Relaxed structures from a DFT study of La on Hf's site next to a vacancy of O in HfZrO4 (Pc); polar orthorhombic phase, Hf and Zr in alternate (001) planes, on the O site with 2 Hf and 1 Zr at a mean 2.11 Å

They can include metastable forms, forms that only their symmetry keeps from distorting, and reference structures, such as a clean host or a free molecule. Many lattices were held, and may come from another functional. Learned potentials proposed many of the starting structures, and made any amorphous part.

A supercell with the defect (23 Hf, 1 La, 95 O and 24 Zr atoms, charge +2, net moment 1 μB), relaxed in HSE06:
143
Lattice="-5.2731 -10.1022 5.0861 -5.25 5.0511 -10.1482 5.2808 -5.0511 -10.1641" pbc="T T T"
Zr -0.128 -1.195 -17.752
O -1.39 -4.884 -16.503
O -1.392 0.186 -16.473
O -0.722 -2.207 -15.958
Hf -2.428 -6.105 -15.155
Hf 0.203 -3.868 -15.243
Hf -2.438 -1.183 -15.224
O -1.175 -4.839 -13.965
O -3.813 -0.174 -13.975
O -1.186 0.177 -13.965
O -3.841 -5.21 -13.932
O -1.888 -7.195 -13.401
O -4.562 -2.87 -13.435
O 0.724 -2.861 -13.448
O -1.926 -2.168 -13.416
O -4.449 -7.823 -13.216
Zr -0.138 -6.24 -12.685
Zr 2.471 -3.876 -12.749
Zr -0.15 -1.176 -12.693
Zr -2.776 1.186 -12.679
Zr -2.76 -8.89 -12.643
Zr -5.432 -6.19 -12.615
Zr -2.773 -3.836 -12.646
O 3.782 -4.947 -11.498
O -4.036 -10.292 -11.37
O -1.396 -9.922 -11.395
O -4.046 -5.215 -11.376
O 1.208 -5.191 -11.422
O -1.413 -4.862 -11.408
O -4.032 -0.177 -11.416
O -1.413 0.186 -11.404
O -6.003 -7.25 -10.868
O -0.711 -7.226 -10.868
O -3.351 -2.84 -10.871
O 2.081 -2.833 -10.923
O -5.984 -2.2 -10.891
O -0.685 -2.2 -10.885
O -3.332 2.184 -10.851
O -3.317 -7.929 -10.772
Hf 0.194 -8.891 -10.2
Hf 2.805 -6.239 -10.167
Hf 0.189 -3.879 -10.155
Hf -2.437 -1.17 -10.15
Hf -5.068 1.198 -10.159
Hf -2.469 -11.275 -10.138
Hf -5.075 -8.924 -10.133
Hf -2.45 -6.221 -10.13
Hf -5.081 -3.857 -10.122
O -1.221 -9.841 -8.91
O -3.824 -5.223 -8.87
O 1.416 -5.236 -8.899
O -6.453 -4.881 -8.882
O -1.176 -4.858 -8.892
O -3.838 -0.194 -8.897
O -6.464 0.184 -8.91
O -1.217 0.175 -8.879
O -3.821 -10.295 -8.841
O 3.987 -4.975 -8.838
O 0.707 -7.943 -8.363
O 3.339 -7.289 -8.371
O 0.806 -2.793 -8.439
O -7.161 -2.181 -8.386
O -1.91 -2.198 -8.362
O -1.865 -12.28 -8.335
O -4.546 -7.95 -8.299
O -7.181 -7.232 -8.345
O -1.943 -7.212 -8.313
O -4.55 -2.866 -8.344
O -4.563 2.165 -8.335
Zr -0.108 -11.168 -7.807
Zr -5.409 -1.149 -7.684
Zr -2.803 -8.913 -7.578
Zr 2.486 -8.898 -7.61
Zr -0.159 -6.253 -7.624
Zr -5.413 -6.243 -7.606
Zr -7.984 -3.895 -7.631
Zr -2.777 -3.872 -7.598
Zr 2.492 -3.902 -7.639
Zr -0.181 -1.188 -7.588
Zr -2.793 1.184 -7.613
O -9.191 -5.292 -6.376
O 1.164 -10.384 -6.306
O -4.104 -10.26 -6.287
O -1.4 -10.279 -6.317
O -3.996 -5.292 -6.322
O 1.233 -5.254 -6.349
O -6.602 -4.859 -6.328
O -1.392 -4.898 -6.336
O -4.074 -0.209 -6.337
O -1.426 0.183 -6.323
O 1.897 -2.837 -5.874
O 1.907 -7.956 -5.788
O -0.754 -7.348 -5.843
O -5.988 -7.225 -5.784
O -3.42 -2.858 -5.803
O -8.286 -2.799 -5.807
O -6.028 -2.243 -5.779
O -0.758 -2.234 -5.833
O -3.347 2.186 -5.786
O -3.329 -7.971 -5.742
La 0.097 -13.826 -5.07
Hf -2.436 -6.254 -5.073
Hf -7.737 -6.2 -5.057
Hf 0.19 -3.885 -5.083
Hf -2.462 -1.196 -5.07
Hf -2.668 -11.198 -4.965
Hf -5.144 -8.884 -5.04
Hf 0.169 -8.949 -5.035
Hf -5.046 -3.99 -5.037
O -1.272 -9.904 -3.8
O -3.828 -5.248 -3.815
O -6.466 -4.882 -3.788
O -1.188 -4.888 -3.836
O -3.849 -0.202 -3.826
O -1.207 0.164 -3.825
O -3.9 -10.232 -3.736
O -9.084 -5.227 -3.745
O -1.761 -12.391 -3.509
O -4.563 -2.883 -3.278
O 0.72 -2.856 -3.307
O -1.915 -2.204 -3.307
O -4.582 -7.903 -3.234
O -7.199 -7.244 -3.242
O -1.94 -7.211 -3.249
Zr -2.779 -3.867 -2.55
Zr -2.815 -8.86 -2.474
Zr -5.442 -6.234 -2.491
Zr -0.145 -6.221 -2.54
Zr -0.143 -1.181 -2.527
O -4.035 -5.226 -1.264
O -1.399 -4.852 -1.278
O -4.088 -10.271 -1.232
O -1.456 -9.926 -1.234
O -3.369 -2.844 -0.753
O -3.381 -7.899 -0.657
O -0.719 -2.186 -0.723
O -5.978 -7.215 -0.638
Hf -2.491 -11.291 0.021
Hf -5.119 -8.938 0.039
Hf -2.429 -6.214 -0.024
O -3.846 -5.229 1.241
O -3.846 -10.249 1.25
O -4.605 -7.946 2.013
